DFT results

r²SCAN with half a core hole predicts that an O atom (neighbours Ga at 1.92 Å (which has 4 O), In at 2.19 Å (5 O), In at 2.23 Å (5 O), Zn at 2.23 Å (4 O); 3.85 Å from the defect) at an O vacancy (charge 0; the missing O was bonded to 2 Ga and 1 Zn; nearest metals Ga at 2.1 Å, Ga at 2.4 Å, Zn at 2.6 Å, In at 3.6 Å and In at 3.6 Å) in low-density non-crystalline InGaZnO4 (mass density 4.75 g/cm³) (1 eV broadening, energy scale calibrated to ZnO's measured peak) (remark: such values missed their lab check; a learned potential made the glass) has an onset of the O K-edge absorption (where the cross-section reaches 0.25 Mb) of 531.67 eV, a centroid of the O K-edge absorption (over 528 to 548 eV) of 538.62 eV, a peak energy of the O K-edge absorption (1st of 3 peaks) of 534.2 eV, a peak energy of the O K-edge absorption (2nd of 3 peaks) of 538.9 eV and a peak energy of the O K-edge absorption (3rd of 3 peaks) of 545.6 eV.
r²SCAN+rVV10 predicts that layered hexagonal (held flat) GaN with B on 16.7% of the cation sites (clamped to the wurtzite phase's (0001) plane at -1% biaxial strain, one quasi-random Ga40B8N48 cell) (remark: not checked against measurements) has an energy relative to the wurtzite film of 438.2 meV per formula unit.
DD-r²SCAN predicts that the (Sn_{Hf} + V_{O}) complex in monoclinic hafnia (in its lowest form at each charge) (remark: not checked against measurements) has a transition level above valence band (0/-1) of 5.24 eV, a pressure coefficient of the transition level's height above the valence band (0/-1) of 46 meV/GPa and a pressure coefficient of the transition level's depth below the conduction band (0/-1) of -38 meV/GPa.
r²SCAN ΔSCF on r²SCAN+rVV10 geometries gives a surface N atom (bonded to 2 H and Si, and to Al of the adsorbate; donating an H bond to N; 0.1 Å below the adsorbate-free surface's top heavy atom) beside intact adsorbed AlMe2Cl on Si(100)-(2×1), with one NH2 and one H on each dimer, and every NH2 on the same side of the row (coverage 0.85 per nm²) (remark: its lab check passed, but had no case like this) a core-level N 1s binding energy (from the vacuum level of the adsorbate-free surface, calibrated to one measured line) of 403.46 eV.
r²SCAN+rVV10 predicts that the reaction PH3(g) → PH2* + H* (dissociative adsorption) at the two atoms of one dimer (bare As and bare As) on clean GaAs(001) with the c(4×4)β reconstruction (the dimer is the middle one of its block, 1.28 nm² cell) (remark: other bonds change too) has a zero-point correction to the reaction energy (from the separated reactants to the product) of 0.03 eV.
B2GP-PLYP-D3(BJ)//ωB97X-D3(BJ) predicts that the gas-phase dissociative ionization e⁻ + GaMe(SH) → GaMe + SH⁺ + 2 e⁻ (remark: not checked against measurements) has a thermochemical threshold energy at 0 K of 12.34 eV.
r²SCAN with HSE06 band edges predicts that C_{N} in Al7N8Sc (#8) (an ordered alloy, on the 4b site with 3 Al + 1 Sc neighbours at a mean 1.91 Å) (remark: the host's gap may be too narrow; this method missed its lab check) has a transition level above valence band (+1/0) of 0.94 eV, a transition level below conduction band (+1/0) of 4.40 eV, a transition level above valence band (0/-1) of 2.60 eV and a transition level below conduction band (0/-1) of 2.75 eV.
r²SCAN predicts that an O atom (bonded to 3 Ga; 3.50 Å from the defect) at interstitial H (charge +1; as a hydroxyl; nearest metals Ga at 2.5 Å, Ga at 2.6 Å, In at 2.9 Å, In at 3.3 Å and Zn at 3.5 Å) in a-InGaZnO (In:Ga:Zn = 1:3:2) (remark: not checked against measurements; a learned potential made the glass; without the cell's charged background, about 0.2 eV higher per unit of positive charge; with the core hole its sign may differ) has an initial-state O 1s binding-energy shift (relative to its element's mean in the defect-free film) of -0.45 eV and an initial-state O 1s binding-energy shift (relative to the same atom without the defect) of 0.30 eV.
RPBE at r²SCAN's lattice gives the (P_{Si} + V_{C}) complex in zinc-blende silicon carbide (3C polytype, charge +2, C3v symmetry, atom: the defect's P, with 3 C as neighbours) a single-atom (Einstein) wavenumber (stiffest axis, with all other atoms held) of 455 cm-1.
r²SCAN on r²SCAN+rVV10 geometries gives an O atom (bonded to 2 Si of the surface) of reacted N2O (split into N2 (on Ni) and O (on Si)) on bare NiSi (010) substrate (Pnma axes, b < a, c) (coverage 0.89 per nm²) (remark: the thin slab distorts; the surface is metastable, as it has a lower form; other products may be lower) a Bader charge of O (ground state) of -1.60 e, a Bader charge of O (with the core hole, counting its charge) of -0.98 e and an adsorbate's gain of Bader electrons with the core hole (which overstates the charge transfer) of 0.41.
RPBE//rev-vdW-DF2 gives PF3 adsorbed on CoSi2(110) exposing both Co and Si atoms (remark: the same calculation in rev-vdW-DF2 missed its lab check on binding energies) a harmonic free energy of adsorption at 10 Pa (200 °C) of 0.34 eV, a harmonic free energy of adsorption at 10 Pa (300 °C) of 0.59 eV and a harmonic free energy of adsorption at 10 Pa (400 °C) of 0.84 eV.
r²SCAN gives titanium nitride (#225) (in biaxial tension in (111), equal strains in the plane, free along its normal) a mean in-plane true stress (at 0.8% biaxial strain) of 4.72 GPa, a mean in-plane true stress (at 2% biaxial strain) of 11.3 GPa, a mean in-plane true stress (at 4% biaxial strain) of 21.0 GPa, a mean in-plane true stress (at 6% biaxial strain) of 29.5 GPa and a mean in-plane true stress (at 8% biaxial strain) of 37.1 GPa.
RPBE gives the coincidence interface of Cu(111) with Ti(0001) (matched at 4:3 surface cells, rotated by 30°, Ti strained by -0.6% and -0.6%) (remark: the same calculation in r2SCAN missed its lab check; an idealized interface) a work of adhesion of 2.74 J/m².
r²SCAN+rVV10 predicts that Mg-doped monoclinic Hf0.5Zr0.5O2 (P21/c) with Mg on 6.25% of cation sites and charge-compensating vacancies on 3.12% of O sites (clamped to the polar phase's (001) plane at +2% biaxial strain, in its own lowest orientation, one quasi-random Hf15Zr15Mg2O62 cell) has an effective coordination number of O of 3.4 and a mean bond length of O of 2.128 Å.
optB86b-vdW gives 5-ML MoS2 with AbA/BaB/AcA/CbC/BcB interlayer registry (sites lettered from the bottom, anions in capitals) (remark: not checked against measurements) a valence band maximum relative to the vacuum above of -5.550 eV and a conduction band minimum relative to the vacuum above of -4.605 eV.
r²SCAN ΔSCF gives a Ga atom (neighbours O at 1.83, 1.86 and 1.87 Å; H at 1.55 Å; nearest metal Ga at 3.04 Å; 1.55 Å from the defect) at an O vacancy holding one H (charge -1; as H on metal; the missing O was bonded to 3 Ga; nearest metals Ga at 1.3 Å, Ga at 1.6 Å, Ga at 2.6 Å, Ga at 3.5 Å and Ga at 3.5 Å) in amorphous Ga2O3 (remark: not checked against measurements; a learned potential made the glass; metals trap two of the electrons, and in HSE06 such forms are almost never as stable as charge +1; without the cell's charged background, about 0.2 eV higher per unit of positive charge) a core-level Ga 2p binding-energy shift (relative to its element's mean in the defect-free film) of -0.05 eV.
r²SCAN on r²SCAN+rVV10 geometries predicts that one Ar atom in amorphous AlN (at one cell's bottleneck, in a ring of 5 Al and 5 N atoms, centred 1.68 Å from the nearest atom of the undisturbed glass, closest contact Ar to N 2.36 Å) (remark: not checked against measurements; a learned potential made the glass; bonds of the glass change; a lower path may be missing) has a barrier to permeation (highest point of the easiest path through the glass, relative to the free gas) of 7.75 eV and a barrier to diffusion (highest point of the easiest path through the glass, relative to the lowest site) of 4.10 eV.
ωB97M(2)//PBE0-D3(BJ) predicts that the gas-phase reaction GeCl3(O2CH) → GeHCl3 + CO2 (remark: not checked against measurements) has a reaction enthalpy at 298 K of -2.2 kJ/mol.
r²SCAN-D4//ωB97X-D3(BJ) predicts that the gas-phase ion-pair formation e⁻ + SiH3(tBu) → SiH2(tBu)⁺ + H⁻ + e⁻ (remark: not checked against measurements) has a thermochemical threshold energy at 0 K of 10.01 eV.
PBEsol (partly with r²SCAN force constants) + T-matrix gives Sb_{B} in cubic boron arsenide (charge +2) (remark: not checked against measurements; from a small supercell, whose images affect the defect strongly) a resonant phonon-scattering frequency of 2.8 THz.
HSE06 predicts that V_O in a-In-Zn-O (In:Zn = 2:1) (168-atom sample no. 7, Fermi level at the conduction band minimum, against ½O2) (remark: a learned potential made the glass; not checked against measurements; corrected for the glass's own relaxation) has a lowest formation energy plus long-range migration barrier (charge +2) of 2.57 eV.
transition-state theory on r²SCAN+rVV10 gives one Kr atom in densified amorphous SiO2 (at one cell's bottleneck, in a ring of 7 Si and 7 O atoms, centred 1.91 Å from the nearest atom of the undisturbed glass, closest contact Kr to O 2.63 Å) (remark: not checked against measurements; the glass is a bond-switching model; uncertain by an order of magnitude or more; a real film may be far more permeable) a log10 of the permeability in mol/(m s Pa) (that cell's, dilute gas, 25 °C) of -67.1, a log10 of the permeability in mol/(m s Pa) (that cell's, dilute gas, 200 °C) of -47.7, a log10 of the permeability in mol/(m s Pa) (that cell's, dilute gas, 400 °C) of -37.9 and a log10 of the permeability in mol/(m s Pa) (that cell's, dilute gas, 900 °C) of -27.9.
rev-vdW-DF2 predicts that the decomposition step of surface-bound cyclic CCHCHCHCHCH to cyclic CCCHCHCHCH plus adsorbed H on Ru(10-15) has a C-H distance in the transition state (breaking bond) of 1.62 Å, a magnitude of the transition state's imaginary frequency (rigid slab) of 856 cm-1, a net Bader charge on the adsorbate in the transition state of -0.81 e and a zero-point correction to the forward barrier of -0.17 eV.
r²SCAN+rVV10 gives the tetragonal P42/nmc phase of Hf0.5Zr0.5O2 with Al (12.5% of cation sites) and Ce (6.25% of cation sites), charge-balanced by vacancies on 3.12% of the O sublattice (stress-free, one quasi-random Hf13Zr13Al4Ce2O62 cell) (remark: the tetragonal cell is distorted, and is tetragonal only on average) a density of 7.579 g/cm³ and an effective polar phonon frequency of 274 cm-1.